{"compound": "Fe13Ge2", "space_group": "C2/m", "method": "r2SCAN meta-GGA", "density ρ [g/cm³]": 8.10, "energy above the convex hull of competing phases [meV atom⁻¹]": 4, "atomisation energy per atom [eV per atom]": 4.61, "density of states at the Fermi energy [per eV per atom]": 0.51}